Simulation summary

compound	space group	system	method	result
Ni7O8	P4/mmm, #123	-	PBE+U	density 5.98 g/cm³; states at Fermi level 0.49 per eV per atom
Ni2Co3Th	P6/mmm, #191	double counting: fixed, kelvin: 600	PBEsol+DMFT at 600 K with a fixed double counting	magnetic ions' share of the states at the poorer edge of the gap by DMFT, taken as 0 if there is no gap or a wide band sets it 0.0 %
Li2CdGeS4	Pmn21	-	r2SCAN meta-GGA	net moment 0.0 μB/atom
BaLaCu2O5	P4/mmm	-	r2SCAN meta-GGA	net moment 0.0 μB/atom
PuRbO4	Pmmm, #47	-	r2SCAN meta-GGA	energy of formation -2.3 eV/atom
CeLa2O5	Pnma, #62	-	r2SCAN meta-GGA	net moment 0.0 μB/atom
cobaltic fluoride	C2221, #20	-	r2SCANh	calculated band gap 3.0 eV
tetragonal lithium manganese dioxide	-	-	a study of an altermagnet's splitting in HSE06 (with r2SCAN+U's k-mesh correction)	mean altermagnetic splitting in HSE06 0.078 eV